| Compound | Symmetry | Theory | Result |
|---|---|---|---|
| Fe4CoNi2 | Fmm2, #42 | GGA-PBEsol | mean density of states in a window of roughly ±0.2 eV centred on EF 0.975 states/eV per atom; spin polarisation of the electronic states near the Fermi level -25.96 %; highest spin magnetic moment among all atomic sites 2.616 Bohr magnetons |
| TaAu3 | Pmmn, #59 | GGA-PBEsol | mean density of states in a window of roughly ±0.2 eV centred on EF 0.329 states/eV per atom; Hill-averaged shear modulus GH 68.48 GPa; Hill-averaged Young's modulus 185.0 GPa; VRH Poisson's ratio 0.350; polycrystalline P-wave velocity 3.962 km/s; transverse acoustic velocity vT in polycrystalline form 1.901 km/s |